Calculated properties

crystal; symmetry; case; theory; remark; result
adsorbate-free CoSi₂(111) cut to expose an intact Si-Co-Si sandwich layer; -; "B atom (in B2H5; bonded to 3 H and B, and to Si and Co of the surface) of reacted B2H6 (split into B2H5 (on Co and Si) and H (on Co)), coverage = 0.91/nm2"; r2SCAN on r2SCAN+rVV10 geometries; other products may be lower; "Bader charge of B (ground state) 0.57 e; Bader charge of B (with the core hole, counting its charge) -0.76 e; adsorbate's gain of Bader electrons with the core hole (which overstates the charge transfer) 0.94"
a-In–Ga–Zn–O with cation ratio In:Ga:Zn = 5:1:6; -; "O atom (bonded to 2 In and 1 Zn; to 2 In and 2 Zn without the defect; 1.79 Å from the defect) at an O vacancy (charge +2; the missing O was bonded to 2 In and 2 Zn; nearest metals In at 2.5 Å, Zn at 2.6 Å, Zn at 2.6 Å, Zn at 2.6 Å and In at 2.7 Å)"; DFT (r2SCAN); "such values missed their lab check; a learned potential made the glass"; "quadrupole coupling C_Q of ¹⁷O 3.53 MHz; field-gradient asymmetry η 0.10"
scandium monosilicide; Cmcm, #63; Si vacancy defect (VSi); r2SCAN + dilute-defect thermodynamics; this method missed its lab check on diffusion in compounds; "effective (Arrhenius) formation energy at 300 °C (stoichiometric crystal) 2.12 eV; effective (Arrhenius) formation energy at 300 °C (0.2 at.% excess Sc) 0.00 eV; effective (Arrhenius) formation energy at 300 °C (0.2 at.% excess Si) 3.61 eV"
HBr-mediated In–As bond scission in the InAs model cluster InCl₂(H₂O)-AsH₂ in water; -; pathway with the new ligand coordinating to the metal first, 3 additional explicit waters, preformed etchant complex at 1 mol/L; LC-ωPBE-D3(BJ)/SMD//B3LYP-D4; "this method missed its lab check; includes the metal's uptake of water; the metal may hold too few waters"; "Gibbs energy of the reactant complex relative to the separated reactants (25 °C) 15.7 kJ/mol; Gibbs energy of the first transition state relative to the separated reactants (In-Br forms, 25 °C) 28.3 kJ/mol; Gibbs energy of the first intermediate relative to the separated reactants (with the bond whole and a new group other than water on the metal, 25 °C) -17.4 kJ/mol; Gibbs energy of the second transition state relative to the separated reactants (H transfer, 25 °C) 19.4 kJ/mol; Gibbs energy of the second intermediate relative to the separated reactants (with the bond whole and a new group other than water on the metal, 25 °C) -21.3 kJ/mol; Gibbs energy of the third transition state relative to the separated reactants (In-As breaks, 25 °C) -7.3 kJ/mol"
a-InGaZnO₄ with interstitial H; -; mean value over the sites; HSE06 + transition-state theory with r2SCAN prefactors; "a learned potential made the glass; not checked against measurements; only 18 of 64 sites gave a value; in r2SCAN it would probably ionise first at some sites; a larger cell would probably lower r2SCAN's barrier at most sites"; "log10 of the lowest-barrier hop's rate per second (charge -1, from H on metal to a hydroxyl, at 100 °C) -2.5; log10 of the lowest-barrier hop's rate per second (charge -1, from H on metal to a hydroxyl, at 250 °C) 2.0; log10 of the lowest-barrier hop's rate per second (charge -1, from H on metal to a hydroxyl, at 400 °C) 4.6"
amorphous Al₂O₃ network; -; one He atom, at one cell's limiting aperture, a ring window of 4 Al and 4 O atoms, centered 1.91 Å from the closest atom of the undeformed glass, nearest contact He–O 2.05 Å; r2SCAN+rVV10; a learned potential made the glass; "length of the hop over the barrier 3.8 Å; largest net move of an atom of the glass in the hop over the barrier 0.1 Å; barrier of that single hop from its shallower side (at coarser settings) 0.95 eV; barrier of that single hop from its deeper side (at coarser settings) 1.02 eV"
cassiterite (tin(IV) oxide); -; Ge on the Sn site (GeSn), uncharged defects at 1E20/cm3, mean over crystal directions; r2SCAN + T-matrix and Boltzmann transport; this method missed its lab check; "lattice thermal conductivity at 300 K (free paths limited by boundaries to 20 nm) 11.2 W/(m K); lattice thermal conductivity at 300 K (free paths limited by boundaries to 100 nm) 21.4 W/(m K); lattice thermal conductivity at 300 K (free paths limited by boundaries to 1000 nm) 33.9 W/(m K)"
CoSi; P213; interstitial Si, in an open site, not as a dumbbell, lowest such form found; RPBE + dilute-defect thermodynamics with r2SCAN vibrations; "not checked against measurements; the vibrations' electronic state is unsure"; "log10 of the equilibrium concentration per lattice site at 400 °C (stoichiometric crystal) -43.1; log10 of the equilibrium concentration per lattice site at 400 °C (0.2 at.% excess Co) -45.9; log10 of the equilibrium concentration per lattice site at 400 °C (0.2 at.% excess Si) -37.6"
otherwise clean 2×1-reconstructed Si(001) under an in-plane strain of +3.0%; -; "reaction SiH2* → SiH* + H* (decomposition of an adsorbed fragment; the group's H moves to a surface Si atom that is bonded to its site) bridging neighbouring atoms of two dimers in one row (Si and Si), surface supercell of 2.51 nm²"; rev-vdW-DF2//r2SCAN+rVV10; "not checked against measurements; a bare dimer is flat rather than buckled in some state; a structure isn't fully relaxed; its electronic state is in doubt; on this stretched face a flat dimer may be lower; the reference surface isn't in its lowest form"; reaction energy (to the product, at the best site found) 0.02 eV
[VO₂(H₂O)₄]⁺(aq) + C₄H₆O₆(aq) ⇌ [VO₂(C₄H₆O₆)(H₂O)₃]⁺(aq) + H₂O; -; ligand, in any protonation state: L-tartrate; r2SCAN-D4/SMD//B3LYP-D4 with 12 explicit outer waters; not checked against measurements, and ωB97M-V/SMD's mean absolute error on binding constants is 1.8 log units; log10 of the equilibrium constant at 25 °C -1.9
gas-phase dissociative electron attachment e⁻ + MoCl2(OEt) → MoCl(OEt)⁻ + Cl; -; -; PBE0-D3(BJ)//ωB97X-D3(BJ); not checked against measurements; thermochemical threshold energy at 0 K 2.77 eV
the gas-phase dissociative ionization e⁻ + GaCpMe → GaMe + Cp⁺ + 2 e⁻; -; -; PBE0-D3(BJ)//ωB97X-D3(BJ); not checked against measurements; thermochemical threshold energy at 0 K 9.55 eV
single Cu adatom on O-covered Ir(111) (θ_O = 0.25 ML); -; -; r2SCAN+rVV10; the added element's arrangement is assumed; "distance to the nearest Ir atom (at its lowest site) 2.50 Å; height above the clean surface's outermost atom (at its lowest site) 0.78 Å; Bader charge (at its lowest site) 0.38 e; magnitude of its Hirshfeld spin moment (at its lowest site) 0.00 μB"
aqueous half-reaction [RuOF4(H2O)] + 2 e⁻ ⇌ [RuF4(OH)2]²⁻; -; -; LC-ωPBE-D3(BJ)/SMD//B3LYP-D4 with no outer waters and a literature proton hydration energy; "the same calculation in ωB97M-V/SMD missed its lab check; the method's mean absolute error on like measurements is 0.44 V"; standard reduction potential vs SHE 1.82 V
amorphous form of Ga₂O₃; -; O atom (bonded to 3 Ga at 1.81 to 1.92 Å), non-defective cell, melt-quench realization 3; LAK on r2SCAN geometries; "such values missed their lab check; a learned potential made the glass"; quadrupole coupling C_Q of ¹⁷O 4.08 MHz
a-In–Ga–Zn–O with cation ratio In:Ga:Zn = 1:2:1; -; "In atom (neighbours O at 2.18, 2.19, 2.19, 2.22, 2.23 and 2.23 Å; nearest metal Ga at 3.12 Å; 3.92 Å from the defect) at an O vacancy holding one H (charge 0; as H on metal; the missing O was bonded to 1 In and 2 Ga; nearest metals In at 1.5 Å, Ga at 1.8 Å, Zn at 2.3 Å, Ga at 2.8 Å and Zn at 3.7 Å)"; DFT (r2SCAN); "not checked against measurements; a learned potential made the glass; this method's Ga and In couplings were 30 to 70% too small in two measured radicals; the isotropic part lacks core polarization; this form is never the stable one in HSE06"; "isotropic ¹¹⁵In hyperfine coupling -30.5 MHz; principal ¹¹⁵In hyperfine value (smallest in size) -30.2 MHz; principal ¹¹⁵In hyperfine value (middle in size) -30.5 MHz; principal ¹¹⁵In hyperfine value (largest in size) -31.0 MHz"
gaseous Co(acac); -; name: (acetylacetonato)cobalt; r2SCAN-D4//ωB97X-D3(BJ); not checked against measurements; "vertical ionization energy 6.80 eV; adiabatic ionization energy 6.61 eV; vertical electron affinity 0.60 eV; adiabatic electron affinity 0.59 eV"
gas-phase reaction Hf(iBu)4 → HfH(iBu)3 + Me2C=CH2; -; -; ωB97M(2)//PBE0-D3(BJ); not checked against measurements; reaction enthalpy at 298 K 119.6 kJ/mol
a-Si₃N₄ with 4.3 NH₂/nm² and 4.3 NH/nm²; -; "(benzene)(1,3-cyclohexadiene)ruthenium adsorbed on a full inhibitor layer of acetic acid (bound by AcOH + NH2* → C2H3O2* + NH3; 4.3 per nm²), supercell area of 1.16 nm²"; rev-vdW-DF2//r2SCAN+rVV10; "not checked against measurements; one patch of a glass that a learned potential made; the slab has a lower form"; molecular adsorption energy (negative if bound) -0.71 eV
the gas-phase dissociative electron attachment e⁻ + GeH2(iPr) → GeH(iPr)⁻ + H; -; -; B2GP-PLYP-D3(BJ)//ωB97X-D3(BJ); not checked against measurements; thermochemical threshold energy at 0 K 1.50 eV
amorphous Si₂₈B₆P₄O₇₅ (BPSG, 3 B : 2 P : 14 Si); -; reaction Si-O + HF → Si-F + H-O of one molecule with one Si-O bond, local geometry of one site selected for a low transition state: Si–O 1.63 Å, Si–O–Si 126°, 4 O nearest neighbours at the attacked Si, 2 Si at the leaving O; r2SCAN on r2SCAN+rVV10 geometries; "the same calculation in r2SCAN+rVV10 missed its lab check on reaction energies; the glass is a bond-switching model"; reaction energy (from the free gas and the empty glass, negative if favourable) -0.23 eV
oxygen vacancy in TiN(001)/a-SiO₂/TiN(001) stack (+1.7 O/nm²); -; 1.9 Å from the outermost atomic plane of the electrode at interface 2, coordinated by 1 Si and 1 Ti, 8.6×10¹³ cm⁻²; DFT-PBEsol; "one site in one model; not checked against measurements"; "formation energy at the electrode's Fermi level (against O2 molecules) 4.83 eV; scavenging energy to move this site's O into the electrode (negative if favourable) (on an inner site of the electrode's N, which is pushed towards the interface or into it) 3.49 eV; scavenging energy to move this site's O into the electrode (negative if favourable) (in a vacancy of N that the electrode already has) 0.39 eV; energy to move this site's O to the nearer interface (negative if favourable) 0.97 eV"
gas-phase dissociative electron attachment e⁻ + GaMe2(NHtBu) → GaMe2 + NHtBu⁻; -; -; r2SCAN-D4//ωB97X-D3(BJ); not checked against measurements; thermochemical threshold energy at 0 K 2.84 eV
C5H7O2* (acac) → CH₃C(O)CHC(CH₂)O* + H* on mixed Al/Co-terminated CoAl(110); -; acac: acetylacetonate; optB88-vdW//rev-vdW-DF2; not checked against measurements; reaction energy (each species adsorbed separately) -0.31 eV
Cl at the Σ5 (210)[001] symmetric tilt grain boundary of Cu (fcc); -; boundary loaded with 1.17 solute atoms per nm²; RPBE; the same calculation in r2SCAN missed its lab check; segregation energy from its most stable site in bulk Cu (negative if bound) (most stable site) -1.03 eV
neutral complex [Si(C₆H₄NO₂)(OH)₃] in water; -; "trigonal bipyramidal, singlet, ligand bound by 1 carboxyl O and 1 ring N; ligand, in any protonation state: picolinate"; B3LYP-D4/C-PCM with no outer waters; -; "O-H bond length of the most positive H 0.969 Å; zero-point energy 364.2 kJ/mol; coordination number of Si 5"
wurtzite AlN with La on 16.7% of the cation sites; -; (0001) film at +3% biaxial strain, one quasi-random Al40La8N48 cell, uniform polarization reversal through the layered hexagonal structure; r2SCAN+rVV10; not checked against measurements; "switching barrier 300.8 meV per formula unit; energy of the reversed state relative to the start, with the dopants left in place 8.7 meV per formula unit; spontaneous polarization (half the charge switched along c) 109.7 μC/cm²"
tungsten silicide; I4/mmm, #139; random vacancies on the Si sublattice, defect-to-lattice-site ratio 5.8:100, corresponding to 9% of the silicon positions; DFT-PBEsol; -; "shortest distance from W to the nearest W 2.68 Å; shortest distance from W to the nearest Si 2.46 Å; shortest distance from Si to the nearest Si 2.49 Å"
single gas-phase pair of neutral Ne and Y atoms; -; most stable electronic state found, plus sign indicates excess positive charge on the Y side; scalar-relativistic r2SCAN; -; "dipole moment (3 Å apart) -0.82 D; dipole moment (3.25 Å apart) -0.57 D"
an O vacancy near the interface of amorphous SiO2 on amorphous InGaZnO4; -; 2.2 Å into the amorphous InGaZnO4 from interface 1, at a site bonded to 1 Ga + 1 In + 1 Zn; hybrid DFT (HSE06); "one site in one model; shallow levels aren't counted; a lower structure may be missing"; "stable charge with the Fermi level at the VBM of amorphous InGaZnO4 2 e; stable charge with the Fermi level at the CBM of amorphous InGaZnO4 0.00 e"
amorphous indium-gallium oxide (1:5 In:Ga); -; "O atom (neighbours Ga at 1.84 Å (which has 4 O), Ga at 1.93 Å (6 O), Ga at 1.93 Å (5 O); 3.26 Å from the defect) at an O vacancy (charge 0; the missing O was bonded to 1 In and 3 Ga; nearest metals Ga at 1.3 Å, In at 2.2 Å, Ga at 2.4 Å, Ga at 3.0 Å and In at 3.5 Å)"; DFT (r2SCAN); "not checked against measurements; a learned potential made the glass; with the core hole its sign may differ"; "initial-state O 1s binding-energy shift (relative to its element's mean in the defect-free film) 0.21 eV; initial-state O 1s binding-energy shift (relative to the same atom without the defect) -0.45 eV"
gas-phase negative ion formation via e⁻ + InBr₂I → InBr₂ + I⁻; -; -; B2GP-PLYP-D3(BJ)//ωB97X-D3(BJ); not checked against measurements; thermochemical threshold energy at 0 K -0.31 eV